Calculated properties

HSE06 gives a neutral gallium vacancy (site 3 of 3) in orthorhombic Ir<sub>6</sub>CoGa<sub>5</sub> (#71) (24 atoms per supercell) a mean density of states in a window of roughly ±0.4 eV centred on E<sub>F</sub> of 0.197 states/eV per atom, a spin polarisation of the electronic states near the Fermi level of 11.76 %, a M<sub>tot</sub> per cell of 5.009 μB and a maximum spin magnetic moment on a single atom of 2.322 μB.

PBEsol predicts that a neutral Au vacancy in Pd5AuIn3 (P63/mcm) (36-atom cell) has a mean density of states in a window of roughly ±0.4 eV centred on E<sub>F</sub> of 0.360 states/eV per atom.

r2SCAN predicts that trigonal Y<sub>3</sub>CuAl<sub>3</sub>Si<sub>2</sub> (#157) has a mean density of states in a window of roughly ±0.4 eV centred on E<sub>F</sub> of 0.390 states/eV per atom.

r²SCAN+D3(BJ) gives rhenium at the niobium position in hexagonal WNbS<sub>4</sub> (#187) (1-in-4 replacement) a mean density of states in a window of roughly ±0.4 eV centred on E<sub>F</sub> of 0.146 states/eV per atom.

r²SCAN+rVV10 predicts that bismuth at the tellurium position in trigonal NbMoSe<sub>3</sub>Te (#164) (1-in-6 replacement) has a mean density of states in a window of roughly ±0.4 eV centred on E<sub>F</sub> of 0.419 states/eV per atom.

HSEsol predicts that zinc at the nickel position (site 3 of 4) in orthorhombic Ni<sub>4</sub>Cu<sub>3</sub>Al<sub>7</sub> (#38) (12.5% Zn doping) has a mean density of states in a window of roughly ±0.4 eV centred on E<sub>F</sub> of 0.200 states/eV per atom.

HSE06 predicts that a neutral titanium vacancy (next to 8 Rh and 4 Ti) in monoclinic Ti<sub>5</sub>MnRh<sub>6</sub> (#10) (24 atoms per supercell) has a mean density of states in a window of roughly ±0.4 eV centred on E<sub>F</sub> of 0.440 states/eV per atom, a spin polarisation of the electronic states near the Fermi level of 2.05 %, a M<sub>tot</sub> per cell of 9.947 μB and a maximum spin magnetic moment on a single atom of 4.354 μB.

r²SCAN+SOC predicts that orthorhombic Mo<sub>2</sub>Pd<sub>10</sub>Cu<sub>3</sub>Ag (#38) has a mean density of states in a window of roughly ±0.4 eV centred on E<sub>F</sub> of 0.713 states/eV per atom.

PBEsol gives silver at the platinum position in tetragonal MoPtPdNi (#99) (1-in-8 replacement) a mean density of states in a window of roughly ±0.4 eV centred on E<sub>F</sub> of 0.888 states/eV per atom.

PBEsol predicts that a neutral Cd-on-Te antisite (next to 4 Cd and 2 Sn) in CdSn4Te5 (I4/mmm) (50-atom cell) has a mean density of states in a window of roughly ±0.4 eV centred on E<sub>F</sub> of 0.220 states/eV per atom.

r²SCAN+rVV10 gives neutral interstitial iron in orthorhombic Ti<sub>3</sub>Fe (#63) (24 atoms per supercell) a mean density of states in a window of roughly ±0.4 eV centred on E<sub>F</sub> of 1.022 states/eV per atom.

N12 gives neutral interstitial calcium in tetragonal Ca<sub>2</sub>Ag<sub>5</sub>Zn<sub>2</sub> (#123) (36 atoms per supercell) a mean density of states in a window of roughly ±0.4 eV centred on E<sub>F</sub> of 0.406 states/eV per atom.

r2SCAN gives tungsten at the vanadium position in L12 VRh<sub>3</sub> (1-in-8 replacement) a mean density of states in a window of roughly ±0.4 eV centred on E<sub>F</sub> of 0.667 states/eV per atom.

r²SCAN-L gives monoclinic YPd<sub>4</sub>P<sub>2</sub> (#12) a mean density of states in a window of roughly ±0.4 eV centred on E<sub>F</sub> of 0.389 states/eV per atom.

MS-PBEl predicts that δ-Al<sub>3</sub>Ni<sub>2</sub> has a mean density of states in a window of roughly ±0.4 eV centred on E<sub>F</sub> of 0.283 states/eV per atom.

PBEsol predicts that a neutral oxygen vacancy (site 4 of 4) in monoclinic TiRu<sub>3</sub>O<sub>8</sub> (#10) (48 atoms per supercell) has a mean density of states in a window of roughly ±0.4 eV centred on E<sub>F</sub> of 0.636 states/eV per atom.

r²SCAN+rVV10 predicts that a neutral He interstitial in Ti3SnC (Cmcm) (30-atom cell) has a mean density of states in a window of roughly ±0.4 eV centred on E<sub>F</sub> of 0.597 states/eV per atom.

r2SCAN predicts that lutetium at the yttrium position in monoclinic MgYAg<sub>6</sub> (#12) (1-in-4 replacement) has a mean density of states in a window of roughly ±0.4 eV centred on E<sub>F</sub> of 0.358 states/eV per atom.

v2-sregTM gives copper at the silicon position in orthorhombic Ir<sub>2</sub>Si (#62) (25% Cu doping) a mean density of states in a window of roughly ±0.4 eV centred on E<sub>F</sub> of 0.602 states/eV per atom.

PBEsol predicts that Al7RhNi6Ag2 (I-42m) has a mean density of states in a window of roughly ±0.4 eV centred on E<sub>F</sub> of 0.474 states/eV per atom.

r²SCAN-L gives tin at the tantalum position (16-fold site) in rhombohedral Ta<sub>3</sub>Nb<sub>3</sub>Co<sub>7</sub> (#160) (1-in-12 replacement) a mean density of states in a window of roughly ±0.4 eV centred on E<sub>F</sub> of 1.171 states/eV per atom.

r2SCAN predicts that a neutral Au-on-Rh antisite in RhAu2Zn3 (P4/mmm) (24-atom cell) has a mean density of states in a window of roughly ±0.4 eV centred on E<sub>F</sub> of 0.277 states/eV per atom.

r2SCAN predicts that a neutral Rh vacancy (site 2 of 2) in WMoRh2 (Pmm2) (32-atom cell) has a mean density of states in a window of roughly ±0.4 eV centred on E<sub>F</sub> of 0.777 states/eV per atom.

r2SCAN gives tetragonal Zr<sub>2</sub>RuPd (#123) a mean density of states in a window of roughly ±0.4 eV centred on E<sub>F</sub> of 0.802 states/eV per atom.